DFT results

crystal	space group	system	method	remark	result
Al<sub>3</sub>In<sub>2</sub>As<sub>2</sub>Sb<sub>3</sub>	R3m	(0001) plane strained biaxially by -3%	HSE06 hybrid DFT	-	theoretical VBM–CBM gap 1.0 eV
ordered Hg<sub>0.5</sub>Zn<sub>0.5</sub>Te	P-4m2	(001) plane strained biaxially by -1.5%	DFT (PBEsol)	without LO-TO splitting	maximum zone-center phonon frequency (no LO-TO splitting) 177 1/cm
InCu<sub>5</sub>	P-6m2	-	optB86b-vdW	-	mean atomic volume 14 Å3/atom
RbLiCdSeS	C2221	-	r2SCAN meta-GGA	-	average ε<sub>∞</sub> 4.332; isotropically averaged refractive index n(λ → ∞) 2.081
MoAs2	C2/m	-0.8% biaxial strain in the (001) plane	HISS	-	DOS near E<sub>F</sub> (about ±0.2 eV) 0.130 states/eV per atom; energy relative to the unstrained structure 2.447 meV/atom; mean in-plane normal stress in the tension-positive convention -3.066 GPa
Mg3ZnO4	R-3m	-	DD-r2SCANH	-	theoretical VBM–CBM gap 6.7 eV
GaSc<sub>2</sub>P	Cmcm	-	LAK	-	DOS near E<sub>F</sub> (about ±0.2 eV) 0.482 states/eV per atom
Ag<sub>2</sub>TeI<sub>4</sub>	I4/m	-	HSE06 hybrid DFT	-	mean atomic volume 40 Å3/atom
sodium digermanate (Na<sub>2</sub>Ge<sub>2</sub>O<sub>5</sub>)	C2/m	-	MACE-MPA-0 (machine-learned potential)	-	K<sub>0</sub> 64 GPa
CdI2-type silicon disulfide	-	[11-20] axis strained uniaxially by -0.5%	optB88-vdW	-	energy relative to the unstrained structure 0.297 meV/atom; uniaxial stress (+ tensile, − compressive) -0.934 GPa
Al<sub>3</sub>InAsSb<sub>3</sub>	Cm	-	DFT (PBEsol)	-	lowest zone-center optical phonon frequency (negative if imaginary) 35.95 1/cm
CoIrBaB<sub>2</sub>	I-4m2	-	r2SCAN+rVV10	-	DOS near E<sub>F</sub> (about ±0.4 eV) 0.339 states/eV per atom